TaOBr3 (tantalum oxytribromide) (P2_1/m) by DFT-PBEsol → calculated E_g (direct) 2.39 eV
Cl1 F1 Hf2 Mg6 N6 (Fm-3m) by DFT-r2SCAN → ρ 5.94 g/cm^3, E_hull (compound itself excluded from the hull) 136 meV per atom, cohesion energy 4.94 eV/atom
In4 Rh3 Ru1 (P4/mmm) by r²SCAN+rVV10 → rigidity modulus 84 GPa, E 219 GPa
Co1 Zn1 (1 1 0) (P4/mmm) by DFT-r2SCAN → surface energy 1.69 J/m2
Rh1 Si1 Te1 (Pbca) by HSEsol → calculated E_g (direct) 1.00 eV, calculated SOC-corrected band gap 0.86 eV, ρ 7.81 g/cm^3, E_hull (compound itself excluded from the hull) 8 meV per atom
SiO2 (silica) (C2/c), temperature: 600 by Boltzmann equation in PET-MAD, on a structure that the potential relaxed and DFT didn't → average κ_L at 600 K (MLIP, BTE) 3.18 W/(m K), BTE-calculated κ_latt in the direction of easiest heat flow at 600 K (ML interatomic potential) 3.84 W/(m K), lowest directional lattice thermal conductivity at 600 K from the Boltzmann transport equation with a machine-learning interatomic potential 2.23 W/(m K), max-to-min anisotropy ratio of the phonon thermal conductivity at 600 K from BTE calculations with a machine-learned force field 1.72, isotopically pure mean κ_L at 600 K (MLIP, BTE) 3.19 W/(m K), average phonon linewidth as a percentage of frequency at 600 K from a BTE calculation with a machine learning potential (MLP) 4.40 %
As1 Ga1 Ge1 O2 Y2 Zn1 (R3m) by DFT-HSE06 → N_v*K* (electrons, HSE06) 11.7, HSE06 electron effective mass along the lightest direction 0.28 mₑ, effective mass m* of electrons along the axis of largest mass from the HSE06 hybrid functional 5.18 mₑ, min[E_CB2(k) − E_CB1(k)] for k near the CBM (HSE06) 0.46 eV, assured electron complexity factor (HSE06) 1.7, assured DOS mass m_d* for electrons from HSE06 0.53 mₑ
LaGa3O6 (C2/c) by DFT-HSE06 → calculated VBM–CBM gap 4.63 eV
Hf4Zr6Ir9AuGe2Sb8 (Cm), (35-1) surface by r²SCAN+rVV10 (remark: may be polar) → surface energy 2.04 J/m2
BeAlAsTe (P3m1), temperature: 300, grain: 20 by Boltzmann equation in r²SCAN → orientation-averaged phonon thermal conductivity at room temperature from r²SCAN Boltzmann transport calculations 49.79 W/(m K), worst-direction phonon thermal conductivity k_ph at room temperature (Boltzmann transport, r2SCAN) 37.83 W/(m K), highest-to-lowest directional ratio of lattice thermal conductivity κ_l at room temperature obtained by solving the BTE with r2SCAN force constants 1.47, r2SCAN BTE mode-averaged phonon linewidth normalized by frequency at room temperature 0.33 %, relative coherence contribution to the lattice thermal conductivity at room temperature (BTE, r2SCAN) 0.03 %, average lattice thermal conductivity at room temperature for a grain size of 20 nm (r2SCAN) 6.4 W/(m K)
Al5 C4 O1 Sc1 (R3m) by r²SCAN+rVV10 → rigidity modulus 121 GPa, E 294 GPa
Li1 Se2 Ta1 (R-3m) by DFT-HSE06 → calculated E_g (direct) 1.91 eV, ρ 8.05 g/cm^3, E_hull (compound itself excluded from the hull) 23 meV per atom